At the r²SCAN level, hexagonal SrPtGa [P6₃/mmc] shows an out-of-plane (c-axis) ρλ product of 18.68 10⁻¹⁶ Ω m².
At the r²SCAN level, Ta2MoGa [P4/mmm] shows an out-of-plane (c-axis) ρλ product of 13.57 10⁻¹⁶ Ω m².
At the r²SCAN level, rhombohedral LaNi₂Sn [R3̄m] shows an out-of-plane (c-axis) ρλ product of 20.45 10⁻¹⁶ Ω m².
At the GGA-PBEsol level, CaPt2GaGe [I4mm] shows an out-of-plane (c-axis) ρλ product of 15.93 10⁻¹⁶ Ω m².
At the r²SCAN level, Zn3Cd [R-3m] (on the lattice of Zn3In) shows an out-of-plane (c-axis) ρλ product of 8.690 10⁻¹⁶ Ω m².
According to GGA-PBEsol, tetragonal In₂Al [I4/mcm] has an out-of-plane (c-axis) ρλ product of 8.525 10⁻¹⁶ Ω m².
According to r²SCAN, tetragonal La₃Zn₂Ga [P4/mmm] has an out-of-plane (c-axis) ρλ product of 13.40 10⁻¹⁶ Ω m².
According to r²SCAN, ZrV2B2 [I4/mmm] has an out-of-plane (c-axis) ρλ product of 12.02 10⁻¹⁶ Ω m².
According to GGA-PBEsol, Zn4Si [I4/m] has an out-of-plane (c-axis) ρλ product of 6.758 10⁻¹⁶ Ω m².
At the r²SCAN level, IrCuAl4 [I422] shows an out-of-plane (c-axis) ρλ product of 16.24 10⁻¹⁶ Ω m².
At the r²SCAN level, trigonal LaAl₂C₂ [P3̄m1] shows an out-of-plane (c-axis) ρλ product of 159.5 10⁻¹⁶ Ω m².
At the GGA-PBEsol level, tetragonal RhIn₂ [I4/mcm] shows an out-of-plane (c-axis) ρλ product of 14.71 10⁻¹⁶ Ω m², a ν_VRH of 0.304, a longitudinal sound speed in the polycrystalline material of 3.990 km/s, a polycrystalline transverse sound velocity of 2.118 km/s and a Debye temperature from elastic constants of 261.6 K.
At the GGA-PBEsol level, LaPt2Zn2 [P4/mmm] shows an out-of-plane (c-axis) ρλ product of 22.37 10⁻¹⁶ Ω m².
According to r²SCAN, trigonal ordered Mg₀.₆Zn₀.₄ [P3̄m1] has an out-of-plane (c-axis) ρλ product of 23.79 10⁻¹⁶ Ω m².
According to GGA-PBEsol, tetragonal Sr₄MgAg [P4/mmm] (at the lattice parameters of Ca₄MgAg) has an out-of-plane (c-axis) ρλ product of 19.72 10⁻¹⁶ Ω m².
At the GGA-PBEsol level, LaCo2B2 [I4/mmm] shows an out-of-plane (c-axis) ρλ product of 10.78 10⁻¹⁶ Ω m².